{"compound": "Hf1 Sc3 Zn4", "space_group": "P4/mmm", "method": "r²SCAN", "stiffness matrix element C33 [GPa]": 128.6, "stiffness matrix element C44 [GPa]": 79.66, "Poisson's ratio (Voigt–Reuss–Hill average)": 0.264, "polycrystalline longitudinal sound velocity [km/s]": 4.937, "polycrystalline transverse sound velocity [km/s]": 2.795, "θD from the mean sound velocity [K]": 351.6}
{"compound": "Ge1 Lu2 Se1", "space_group": "R-3m", "method": "r²SCAN", "stiffness matrix element C33 [GPa]": 132.2, "stiffness matrix element C44 [GPa]": 61.34, "Poisson's ratio (Voigt–Reuss–Hill average)": 0.215, "polycrystalline longitudinal sound velocity [km/s]": 3.964, "polycrystalline transverse sound velocity [km/s]": 2.388, "θD from the mean sound velocity [K]": 275.2}
{"compound": "Se2 Si1", "space_group": "P-3m1", "method": "rVV10", "stiffness matrix element C33 [GPa]": 36.02, "stiffness matrix element C44 [GPa]": 9.31, "Poisson's ratio (Voigt–Reuss–Hill average)": 0.247}
{"compound": "Al2 B3 N5", "space_group": "I-4m2", "method": "PBEsol", "stiffness matrix element C33 [GPa]": 578.3, "stiffness matrix element C44 [GPa]": 217.6, "Poisson's ratio (Voigt–Reuss–Hill average)": 0.213, "Vickers hardness (empirical model) [GPa]": 31.24, "polycrystalline longitudinal sound velocity [km/s]": 12.84, "polycrystalline transverse sound velocity [km/s]": 7.755}
{"compound": "MoV2N", "space_group": "P4/nmm", "method": "PBEsol", "remark": "doubtful", "stiffness matrix element C33 [GPa]": 418.2}
{"compound": "As2 Bi2 Hf3 Zr1", "space_group": "P3m1", "method": "PBEsol", "stiffness matrix element C33 [GPa]": 175.8, "stiffness matrix element C44 [GPa]": 106.0, "Poisson's ratio (Voigt–Reuss–Hill average)": 0.281, "polycrystalline longitudinal sound velocity [km/s]": 4.115, "polycrystalline transverse sound velocity [km/s]": 2.270, "θD from the mean sound velocity [K]": 268.8}
{"compound": "Cd2 Cu1 Sc1 Te4", "space_group": "I-42m", "system": "lattice fixed to that of CuCd2GaTe4", "method": "r²SCAN", "stiffness matrix element C33 [GPa]": 64.90, "stiffness matrix element C44 [GPa]": 14.59, "Poisson's ratio (Voigt–Reuss–Hill average)": 0.411, "polycrystalline longitudinal sound velocity [km/s]": 3.531, "polycrystalline transverse sound velocity [km/s]": 1.370, "θD from the mean sound velocity [K]": 147.0}
{"compound": "Ag1 Al6 Co1 Cu2", "space_group": "P3m1", "method": "r²SCAN", "stiffness matrix element C33 [GPa]": 284.1, "stiffness matrix element C44 [GPa]": 76.85, "Poisson's ratio (Voigt–Reuss–Hill average)": 0.229, "polycrystalline longitudinal sound velocity [km/s]": 6.719, "polycrystalline transverse sound velocity [km/s]": 3.982, "θD from the mean sound velocity [K]": 534.0}
{"compound": "Ga2 N1 Ni1 Pt1", "space_group": "P4/mmm", "system": "P = 10 GPa", "method": "HSE06", "stiffness matrix element C33 [GPa]": 465.5, "stiffness matrix element C44 [GPa]": 14.04, "Poisson's ratio (Voigt–Reuss–Hill average)": 0.428}
{"compound": "Al5 Co2 Ni2 Rh1", "space_group": "P4/mmm", "method": "HSE06", "stiffness matrix element C33 [GPa]": 307.1, "stiffness matrix element C44 [GPa]": 140.8, "Poisson's ratio (Voigt–Reuss–Hill average)": 0.239, "polycrystalline longitudinal sound velocity [km/s]": 7.281, "polycrystalline transverse sound velocity [km/s]": 4.262, "θD from the mean sound velocity [K]": 618.1}
{"compound": "RhTi4Al5", "space_group": "P4/mmm", "method": "r²SCAN", "stiffness matrix element C33 [GPa]": 174.6, "stiffness matrix element C44 [GPa]": 122.9, "Poisson's ratio (Voigt–Reuss–Hill average)": 0.249, "polycrystalline longitudinal sound velocity [km/s]": 7.187, "polycrystalline transverse sound velocity [km/s]": 4.156, "θD from the mean sound velocity [K]": 549.8}
{"compound": "Li6 Sr1 Zn4", "space_group": "P-6m2", "system": "lattice fixed to that of SrMg6Zn4", "method": "r²SCAN", "stiffness matrix element C33 [GPa]": 21.68, "stiffness matrix element C44 [GPa]": 12.94, "Poisson's ratio (Voigt–Reuss–Hill average)": 0.312, "polycrystalline longitudinal sound velocity [km/s]": 3.232, "polycrystalline transverse sound velocity [km/s]": 1.689, "θD from the mean sound velocity [K]": 203.4}
{"compound": "Cu2 Mg2 Sr1", "space_group": "I4/mmm", "method": "PBEsol", "stiffness matrix element C33 [GPa]": 75.28, "stiffness matrix element C44 [GPa]": 22.39, "Poisson's ratio (Voigt–Reuss–Hill average)": 0.317, "polycrystalline longitudinal sound velocity [km/s]": 4.244, "polycrystalline transverse sound velocity [km/s]": 2.197, "θD from the mean sound velocity [K]": 263.5}
{"compound": "Zr3Se2Te4", "space_group": "P-3m1", "method": "rVV10", "stiffness matrix element C33 [GPa]": 43.37, "stiffness matrix element C44 [GPa]": 13.45, "Poisson's ratio (Voigt–Reuss–Hill average)": 0.236}
{"compound": "Co1 Cu1 Ti6", "space_group": "I4/mmm", "method": "PBEsol", "stiffness matrix element C33 [GPa]": 167.9, "stiffness matrix element C44 [GPa]": 79.67, "Poisson's ratio (Voigt–Reuss–Hill average)": 0.317, "polycrystalline longitudinal sound velocity [km/s]": 6.124, "polycrystalline transverse sound velocity [km/s]": 3.169, "θD from the mean sound velocity [K]": 430.1}
{"compound": "Al3 Cu2 Ru1", "space_group": "P-3m1", "method": "PBEsol", "stiffness matrix element C33 [GPa]": 293.5, "stiffness matrix element C44 [GPa]": 49.04, "Poisson's ratio (Voigt–Reuss–Hill average)": 0.318, "polycrystalline longitudinal sound velocity [km/s]": 6.124, "polycrystalline transverse sound velocity [km/s]": 3.162, "θD from the mean sound velocity [K]": 448.5}
{"compound": "CdGeS2", "space_group": "P4/mmm", "system": "on the lattice of MgGeS2", "method": "PBEsol", "stiffness matrix element C33 [GPa]": 222.4, "stiffness matrix element C44 [GPa]": 29.32, "Poisson's ratio (Voigt–Reuss–Hill average)": 0.307, "polycrystalline longitudinal sound velocity [km/s]": 5.352, "polycrystalline transverse sound velocity [km/s]": 2.824, "θD from the mean sound velocity [K]": 357.2}
{"compound": "S1 Ti2", "space_group": "P63/mmc", "method": "HSE06", "stiffness matrix element C33 [GPa]": 323.5, "stiffness matrix element C44 [GPa]": 114.3, "Poisson's ratio (Voigt–Reuss–Hill average)": 0.320, "polycrystalline longitudinal sound velocity [km/s]": 7.053, "polycrystalline transverse sound velocity [km/s]": 3.630, "θD from the mean sound velocity [K]": 483.2}
{"compound": "Fe2 Nb4 Ni1 Pt1 Sn4", "space_group": "I-4", "method": "HSE06", "stiffness matrix element C33 [GPa]": 305.9, "stiffness matrix element C44 [GPa]": 71.48, "Poisson's ratio (Voigt–Reuss–Hill average)": 0.305, "polycrystalline longitudinal sound velocity [km/s]": 5.471, "polycrystalline transverse sound velocity [km/s]": 2.896, "θD from the mean sound velocity [K]": 367.9}
{"compound": "Au1 Mn3 V2", "space_group": "P63/mmc", "method": "r²SCAN", "stiffness matrix element C33 [GPa]": 360.8, "stiffness matrix element C44 [GPa]": 75.48, "Poisson's ratio (Voigt–Reuss–Hill average)": 0.334, "polycrystalline longitudinal sound velocity [km/s]": 5.992, "polycrystalline transverse sound velocity [km/s]": 2.994, "θD from the mean sound velocity [K]": 428.0}
{"compound": "Ga1 Pd1 Zr1", "space_group": "P63/mmc", "method": "PBEsol", "stiffness matrix element C33 [GPa]": 172.2, "stiffness matrix element C44 [GPa]": 39.47, "Poisson's ratio (Voigt–Reuss–Hill average)": 0.331, "polycrystalline longitudinal sound velocity [km/s]": 4.956, "polycrystalline transverse sound velocity [km/s]": 2.491, "θD from the mean sound velocity [K]": 326.3}
{"compound": "Ga4 Sc1 V2", "space_group": "I4/mmm", "method": "HSEsol", "stiffness matrix element C33 [GPa]": 289.3, "stiffness matrix element C44 [GPa]": 88.60, "Poisson's ratio (Voigt–Reuss–Hill average)": 0.224, "polycrystalline longitudinal sound velocity [km/s]": 6.330, "polycrystalline transverse sound velocity [km/s]": 3.776, "θD from the mean sound velocity [K]": 506.0}
{"compound": "C2 Cs1 Pt1 Rb1", "space_group": "P3m1", "method": "PBEsol", "stiffness matrix element C33 [GPa]": 307.0, "stiffness matrix element C44 [GPa]": 4.78, "Poisson's ratio (Voigt–Reuss–Hill average)": 0.316}
{"compound": "Cs1 La1 S2", "space_group": "P63/mmc", "method": "r²SCAN", "stiffness matrix element C33 [GPa]": 66.51, "stiffness matrix element C44 [GPa]": 19.02, "Poisson's ratio (Voigt–Reuss–Hill average)": 0.270, "polycrystalline longitudinal sound velocity [km/s]": 3.977, "polycrystalline transverse sound velocity [km/s]": 2.232, "θD from the mean sound velocity [K]": 231.0}